| crystal | system | theory | remark | O 1s core-level shift (CLS) from the mean O binding energy in the pristine film [eV] |
|---|---|---|---|---|
| amorphous form of InGaZnO4 | O atom (of a hydroxyl; neighbours Ga at 1.96 Å (which has 4 O), Zn at 2.03 Å (4 O), Zn at 2.32 Å (4 O); H at 0.974 Å; 0.97 Å from the defect) at an O vacancy holding two H (charge +2; as one H on metal and a hydroxyl; the missing O was bonded to 1 Ga and 3 Zn; nearest metals Zn at 1.8 Å, Zn at 1.9 Å, Zn at 2.7 Å, Ga at 3.1 Å and In at 3.4 Å) | LAK ΔSCF on r2SCAN geometries | a learned potential made the glass; without the cell's charged background, about 0.2 eV higher per unit of positive charge | 2.15 |